When near-interface H interstitial in GeO2/Ge(110) (2.4 Å from interface 2 into the Ge, q = +1: bonded to 2 Ge, q = -1: bonded to 1 Ge) is calculated with DFT (r2SCAN) (remark: one site in one model; one charge is only metastable; the same calculation in HSE06 missed its lab check), the energy of the +1/0 charge transition level above the valence-band maximum of germanium is 0.50 eV and the energy of the +1/-1 charge transition level above the valence-band maximum of germanium is 0.27 eV.

We ran DFT (r2SCAN) on near-interface H interstitial in HfO2/Ge(001) (1.2 Å into the Ge from interface 2, the lower (001) face of Ge against HfO2, bonded to 1 O at charge +1, bonded to 1 O at charge -1) (remark: one site in one model; a metastable level in HSE06; includes a wider rearrangement of the stack; the H stays a proton, with its electrons on the stack's own atoms; its depth differs with its charge; the same calculation in HSE06 missed its lab check) and found that its energy of the 0/-1 charge transition level above the valence-band maximum of germanium is 0.17 eV.